Computed values

Within HSE06, hydrogen at the arsenic position in cubic BAs [F$\bar{4}$3m] (-1 charge state, spin 1/2, H relaxed off-center) is found to have a d(H–B) for the 4th closest B atom among the neighbours of H and of its initial site of 2.67 angstrom, a H–B stretching force constant for the 4th nearest B among the neighbors of H and of its initial site of 0.6 eV/Å², a length of each of the 2nd through 3rd shortest H–As contacts, counting neighbors of H and of its unrelaxed position of 2.68 angstrom and a H–As stretching force constant for the 2nd to 3rd nearest As atoms among the neighbors of H and of its initial site of 1.0 eV/Å².

Hydrogen at the nitrogen position in BN [F$\bar{4}$3m] (net charge: +1, unpaired electrons: 1) was studied in r²SCAN, where its minimum hydrogen–boron separation r$_{min}$ equals 1.22 angstrom, its bond-stretching force constant k between H and its nearest B neighbor equals 12.1 eV/Å², its hydrogen–boron separation for the 2nd to 3rd closest neighbouring boron atoms equals 1.97 angstrom, its k$_{stretch}$(H–B) for the 2nd–3rd closest B atoms to H equals -0.4 eV/Å², its 4th shortest H–B interatomic distance equals 1.98 angstrom and its k$_{stretch}$(H–B) for the 4th nearest B equals -0.3 eV/Å².